Calculated properties

Q: What does r²SCAN give for IrPSe (Pmn2₁, no. 31)?
A: The density of states effective mass for electrons is 1.3 m_e, the NC (300 K) is 3.5e+19 per cm³, the energy difference between the first and second conduction bands is 0.00 eV, the hole effective mass is 0.38 m_e, the DOS effective mass m*_DOS (holes) is 0.65 m_e and the effective DOS Nv (T = 300 K) is 1.3e+19 per cm³.

Q: What does r²SCAN give for HgAg₄Ge₂S₇ (Cc, no. 9)?
A: The density of states effective mass for electrons is 0.17 m_e, the NC (300 K) is 1.8e+18 per cm³, the energy difference between the first and second conduction bands is 1.00 eV, the hole effective mass is 1.5 m_e, the DOS effective mass m*_DOS (holes) is 2.5 m_e and the effective DOS Nv (T = 300 K) is 9.8e+19 per cm³.

Task: estimate the r²SCAN+rVV10 result for SrPb₂B₂O₆ (P3̄, no. 147).
Answer: density of states effective mass for electrons 3.2 m_e, NC (300 K) 1.5e+20 per cm³, energy difference between the first and second conduction bands 0.96 eV, hole effective mass 4.1 m_e, DOS effective mass m*_DOS (holes) 12 m_e and effective DOS Nv (T = 300 K) 1.1e+21 per cm³

Q: What does r²SCAN+U give for Ra2MnNbO6 (I4/mmm)?
A: The density of states effective mass for electrons is 2.0 m_e, the NC (300 K) is 7.1e+19 per cm³, the energy separation to the next conduction band of the same spin is 1.44 eV, the hole effective mass is 0.88 m_e, the DOS effective mass m*_DOS (holes) is 2.2 m_e and the effective DOS Nv (T = 300 K) is 8.4e+19 per cm³.

Task: estimate the r²SCAN result for LaBiCu2O2Te2 (P4mm).
Answer: density of states effective mass for electrons 0.14 m_e, NC (300 K) 1.3e+18 per cm³, energy difference between the first and second conduction bands 1.39 eV, hole effective mass 0.61 m_e, DOS effective mass m*_DOS (holes) 3.5 m_e and effective DOS Nv (T = 300 K) 1.6e+20 per cm³

Q: What does r²SCAN give for PbMgRbCs (Ama2, no. 40)?
A: The density of states effective mass for electrons is 0.13 m_e, the NC (300 K) is 1.2e+18 per cm³, the energy difference between the first and second conduction bands is 0.24 eV, the hole effective mass is 2.0 m_e, the DOS effective mass m*_DOS (holes) is 3.5 m_e and the effective DOS Nv (T = 300 K) is 1.7e+20 per cm³.

Q: What does r²SCAN give for NaSrCuF6 (P312)?
A: The density of states effective mass for electrons is 28 m_e, the NC (300 K) is 3.8e+21 per cm³, the energy separation to the next conduction band of the same spin is 0.00 eV, the hole effective mass is 44 m_e, the DOS effective mass m*_DOS (holes) is 26 m_e and the effective DOS Nv (T = 300 K) is 3.3e+21 per cm³.

Q: What does r²SCAN+U give for AgFeS₂O₈ (C2/m, no. 12)?
A: The density of states effective mass for electrons is 25 m_e, the NC (300 K) is 3.2e+21 per cm³, the energy separation to the next conduction band of the same spin is 0.05 eV, the hole effective mass is 7.4 m_e, the DOS effective mass m*_DOS (holes) is 11 m_e and the effective DOS Nv (T = 300 K) is 9.6e+20 per cm³.

Q: What does r²SCAN+rVV10 give for Re₂YbO₈ (P3̄m1, no. 164)?
A: The density of states effective mass for electrons is 2.1 m_e, the NC (300 K) is 7.6e+19 per cm³, the energy difference between the first and second conduction bands is 0.00 eV, the hole effective mass is 32 m_e and the VB1–VB2 splitting is 0.00 eV.

Q: What does r²SCAN give for beta-ytterbium borate?
A: The density of states effective mass for electrons is 34 m_e, the NC (300 K) is 5.1e+21 per cm³, the energy separation to the next conduction band of the same spin is 0.00 eV, the hole effective mass is 2.7 m_e, the DOS effective mass m*_DOS (holes) is 4.5 m_e and the effective DOS Nv (T = 300 K) is 2.4e+20 per cm³.

Q: What does r²SCAN give for SnCuYSe₂S (Cmcm, no. 63)?
A: The density of states effective mass for electrons is 2.1 m_e, the NC (300 K) is 7.6e+19 per cm³, the energy difference between the first and second conduction bands is 0.06 eV, the hole effective mass is 1.2 m_e, the DOS effective mass m*_DOS (holes) is 1.0 m_e and the effective DOS Nv (T = 300 K) is 2.7e+19 per cm³.

Task: estimate the r²SCAN result for Rb4V6O12(TeO6)(TeO3)2 (R-3c).
Answer: density of states effective mass for electrons 10 m_e, NC (300 K) 8e+20 per cm³, energy difference between the first and second conduction bands 0.00 eV, hole effective mass 18 m_e, DOS effective mass m*_DOS (holes) 9.3 m_e and effective DOS Nv (T = 300 K) 7.1e+20 per cm³

Task: estimate the r²SCAN+rVV10 result for ReAg₂Br₆ (R3̄, no. 148).
Answer: density of states effective mass for electrons 5.4 m_e, NC (300 K) 3.1e+20 per cm³, energy separation to the next conduction band of the same spin 0.07 eV, hole effective mass 3.0 m_e, DOS effective mass m*_DOS (holes) 5.9 m_e and effective DOS Nv (T = 300 K) 3.6e+20 per cm³

Q: What does r²SCAN+rVV10 give for Ba2CeAg2S5 (C2/m)?
A: The density of states effective mass for electrons is 23 m_e, the NC (300 K) is 2.8e+21 per cm³, the energy difference between the first and second conduction bands is 0.00 eV, the hole effective mass is 1.2 m_e, the DOS effective mass m*_DOS (holes) is 1.5 m_e and the effective DOS Nv (T = 300 K) is 4.6e+19 per cm³.

Q: What does r²SCAN+rVV10 give for C₆H₈N₆O₄ (P1̄, no. 2)?
A: The density of states effective mass for electrons is 7.4 m_e, the NC (300 K) is 5e+20 per cm³, the energy difference between the first and second conduction bands is 0.13 eV, the hole effective mass is 8.2 m_e, the DOS effective mass m*_DOS (holes) is 11 m_e and the effective DOS Nv (T = 300 K) is 9.5e+20 per cm³.

Q: What does r²SCAN give for Ag2CdSiS4 (Pmn21)?
A: The density of states effective mass for electrons is 0.22 m_e, the NC (300 K) is 2.7e+18 per cm³, the energy difference between the first and second conduction bands is 1.09 eV, the hole effective mass is 1.0 m_e, the DOS effective mass m*_DOS (holes) is 1.2 m_e and the effective DOS Nv (T = 300 K) is 3.3e+19 per cm³.

Task: estimate the r²SCAN result for BaSnAs₂O₈ (C2/m, no. 12).
Answer: density of states effective mass for electrons 0.48 m_e, NC (300 K) 8.3e+18 per cm³, energy difference between the first and second conduction bands 2.33 eV, hole effective mass 2.6 m_e, DOS effective mass m*_DOS (holes) 3.4 m_e and effective DOS Nv (T = 300 K) 1.6e+20 per cm³

Task: estimate the r²SCAN+rVV10 result for C₁₆H₁₉BrN₂O (P1̄, no. 2).
Answer: density of states effective mass for electrons 9.3 m_e, NC (300 K) 7.1e+20 per cm³, energy difference between the first and second conduction bands 0.14 eV, hole effective mass 19 m_e, DOS effective mass m*_DOS (holes) 9.4 m_e and effective DOS Nv (T = 300 K) 7.3e+20 per cm³

Q: What does r²SCAN+rVV10 give for AgK₃Rb₂P₂ (P6₃/mmc, no. 194)?
A: The density of states effective mass for electrons is 0.28 m_e, the NC (300 K) is 3.8e+18 per cm³, the energy difference between the first and second conduction bands is 0.80 eV, the hole effective mass is 3.2 m_e, the DOS effective mass m*_DOS (holes) is 8.7 m_e and the effective DOS Nv (T = 300 K) is 6.5e+20 per cm³.

Task: estimate the r²SCAN+rVV10 result for BaErCuSe3 (Cmcm).
Answer: density of states effective mass for electrons 0.61 m_e, NC (300 K) 1.2e+19 per cm³, energy difference between the first and second conduction bands 0.50 eV, hole effective mass 0.70 m_e, DOS effective mass m*_DOS (holes) 0.77 m_e and effective DOS Nv (T = 300 K) 1.7e+19 per cm³

Task: estimate the r²SCAN+rVV10 result for C₁₂H₁₂N₂O₆ (P1̄, no. 2).
Answer: density of states effective mass for electrons 7.6 m_e, NC (300 K) 5.2e+20 per cm³, energy difference between the first and second conduction bands 0.39 eV, hole effective mass 4.1 m_e, DOS effective mass m*_DOS (holes) 4.4 m_e and effective DOS Nv (T = 300 K) 2.3e+20 per cm³

Q: What does r²SCAN+rVV10 give for C₂₀H₁₈FeO (P2₁, no. 4)?
A: The density of states effective mass for electrons is 5.2 m_e, the NC (300 K) is 3e+20 per cm³, the energy difference between the first and second conduction bands is 0.00 eV, the DOS effective mass m*_DOS (holes) is 23 m_e, the effective DOS Nv (T = 300 K) is 2.8e+21 per cm³ and the VB1–VB2 splitting is 0.00 eV.

Task: estimate the r²SCAN+rVV10 result for GdNa₃I₂Br₄ (C2, no. 5).
Answer: density of states effective mass for electrons 30 m_e, NC (300 K) 4.1e+21 per cm³, energy separation to the next conduction band of the same spin 0.04 eV, opposite-spin CB edge relative to the overall CB minimum 0.90 eV, hole effective mass 1.3 m_e and DOS effective mass m*_DOS (holes) 2.7 m_e

Task: estimate the r²SCAN+U result for SnMn₃O₈ (P6₃mc, no. 186).
Answer: density of states effective mass for electrons 2.4 m_e, NC (300 K) 9.1e+19 per cm³, energy separation to the next conduction band of the same spin 0.04 eV, opposite-spin CB edge relative to the overall CB minimum 0.53 eV, hole effective mass 7.2 m_e and DOS effective mass m*_DOS (holes) 7.2 m_e